## CuCo2Al3 [#139], +6.75% [100]/[001] shear strain
mBEEF results
density of states within about 0.4 eV of the Fermi level: 0.469 states/eV per atom

## ZrS2I2 [#2], (001) plane strained biaxially by +1%
SevenNet-0+D3(BJ) (machine-learned potential) results
volume: 29.1 Å³/atom

## Sc3HfCo4 [#47], opposite spins on successive (010) layers
PBEsol results
density: 7.782 g/cm³
mean distance to the nearest neighbour: 2.642 Å

## FePdB2 [Imma], no spin
PBEsol results
volume: 8.9 Å³/atom

## CaOF [#12], ε_biax = +3.6% in the (001) plane, all other strains zero
r2SCAN results
mean electron effective mass: 1.21 m_e

## Sc5SeO4 [#166]
MACE-MPA-0 (machine-learned potential) results
volume: 12.8 Å³/atom

## Mg2NiO4 [Cmmm], on the lattice of Mg2PdO4
PBEsol+DMFT results
largest lasting moment of a d shell in the paramagnet: 0.052 μB
largest instantaneous moment of a d shell: 1.188 μB

## MgSnZn2O4 [#25]
MS1 results
theoretical band gap: 1.49 eV